{"compound": "B3 beryllium telluride", "system": "+0.8% equibiaxial strain in (111)", "experiment": "unstrained BeTe (F-43m): band gap 2.8 eV", "method": "DFT-HSE06", "theoretical electronic band gap [eV]": 2.63}
{"compound": "tetragonal Al4Ru5Ta", "space_group": "P4/mmm", "method": "TM", "remark": "doubtful: it includes the strain energy of another functional's geometry", "E_form [eV/atom]": -0.65}
{"compound": "orthorhombic BeCd3S2Te2", "space_group": "Pmm2", "method": "PET-MAD-S 1.6 (machine-learned potential)", "E_form [eV/atom]": -0.64}
{"compound": "rock-salt yttrium monoselenide", "space_group": "Fm-3m", "method": "DFT-HSE06", "remark": "without LO-TO splitting", "highest optical phonon frequency at Γ [cm-1]": 211}
{"compound": "tetragonal Ir2NpGe2", "space_group": "I4/mmm", "method": "DFT-r2SCAN", "E_form [eV/atom]": -0.68}
{"compound": "Mn2B", "space_group": "Fddd", "system": "-1.5% biaxial strain in the (100) plane", "method": "TPSS", "density of states within about 0.4 eV of the Fermi energy [states/eV per atom]": 0.940}
{"compound": "monoclinic MoBa3O6", "space_group": "C2/m", "method": "DFT-PBEsol", "theoretical electronic band gap [eV]": 1.96}
{"compound": "trigonal CoRh5", "space_group": "P-3m1", "method": "DFT-r2SCAN", "density of states within about 0.2 eV of the Fermi energy [states/eV per atom]": 1.182, "near-E_F spin polarization [%]": -13.58, "maximum atom-resolved spin moment [μB]": 2.166}